Calculated properties

1. zinc thiogallate (space group P-42m, No. 111): DFT-PBEsol lattice constant a 5.154 Å, lattice constant c 5.318 Å, density 3.915 g/cm³; vs expt.: ZnGa2S4 (thiogallate, I-4): density 3.8 g/cm³
2. beta-zinc pyrovanadate (space group C2/m, No. 12), pressure: 3 GPa: DFT-PBE lattice constant a 6.561 Å, lattice constant b 8.510 Å, lattice constant c 5.007 Å, density 4.235 g/cm³, mean distance to the nearest neighbour 1.774 Å, shortest distance from O to its first shell of neighbours 1.706 Å
3. B2 TiPt: DFT-PBEsol lattice constant a 3.139 Å, density 13.04 g/cm³, mean distance to the nearest neighbour 2.718 Å, shortest distance from Pt to its first shell of neighbours 2.718 Å, longest distance from Pt to its first shell of neighbours 2.718 Å; vs expt.: a = 3.192 Å (B2)
4. Ga2PN (space group P-4m2, No. 115), pressure: 2 GPa: DFT-PBE lattice constant a 3.547 Å, lattice constant c 4.987 Å, density 4.881 g/cm³, mean distance to the nearest neighbour 2.115 Å, shortest distance from Ga to its first shell of neighbours 2.055 Å, longest distance from Ga to its first shell of neighbours 2.295 Å
5. Y2TaNbO8 (space group C222, No. 21), uniaxial [001] strain of +1.2%: DFT-PBE lattice constant a 5.647 Å, lattice constant b 11.08 Å, lattice constant c 5.753 Å, density 5.349 g/cm³, mean distance to the nearest neighbour 2.026 Å, shortest distance from Y to its first shell of neighbours 2.165 Å
6. NaCa3VO6 (space group R-3c, No. 167): PBE+U lattice constant a 9.190 Å, lattice constant c 11.19 Å
7. SiTeO4 (space group Cmmm, No. 65), pressure: 15 GPa: DFT-PBE lattice constant a 6.605 Å, lattice constant b 6.563 Å, lattice constant c 2.905 Å, density 5.795 g/cm³, mean distance to the nearest neighbour 1.841 Å, shortest distance from O to its first shell of neighbours 1.742 Å
8. CsPbIClBr (space group Pmmm, No. 47): DFT-PBEsol lattice constant a 5.604 Å, lattice constant b 5.903 Å, lattice constant c 6.296 Å, density 4.643 g/cm³, mean distance to the nearest neighbour 3.155 Å, shortest distance from Cl to its first shell of neighbours 2.802 Å
9. lead selenide (space group Cmcm, No. 63): rev-vdW-DF2 lattice constant a 4.280 Å, lattice constant b 11.98 Å, lattice constant c 4.473 Å, density 8.284 g/cm³, mean distance to the nearest neighbour 2.846 Å; vs expt.: PbSe (Fm-3m): density 8.15 g/cm³ (300 K)
10. Ca2LaCP (space group P4mm, No. 99), -0.75% (001) biaxial strain: DFT-r2SCAN lattice constant a 4.580 Å, lattice constant c 6.063 Å, density 3.421 g/cm³, mean distance to the nearest neighbour 2.481 Å, shortest distance from La to its first shell of neighbours 2.247 Å, longest distance from La to its first shell of neighbours 2.247 Å
11. AgInI2, 2D sheet, uniaxial strain of +0.8% parallel to the shortest primitive vector: DFT-PBE lattice constant a 4.630 Å, lattice constant b 9.309 Å, mean distance to the nearest neighbour 2.954 Å, height between the outermost atoms 5.391 Å, shortest distance from Ag to its first shell of neighbours 2.865 Å, longest distance from Ag to its first shell of neighbours 3.119 Å
12. Ba3Ti2SnO9 (space group Cmm2, No. 35): DFT-r2SCAN lattice constant a 5.696 Å, lattice constant b 17.09 Å, lattice constant c 4.122 Å, density 6.375 g/cm³, mean distance to the nearest neighbour 2.119 Å, shortest distance from O to its first shell of neighbours 1.835 Å